Calculated properties

Cd4SnS4Se (space group Cm), neutral S vacancy (site 3 of 4), 30-atom cell by DFT-r2SCAN (remark: doubtful: the average over energy may be far from the value at the Fermi level itself, and can even change the other way) => density of states within about 0.4 eV of the Fermi level 0.109 states/eV per atom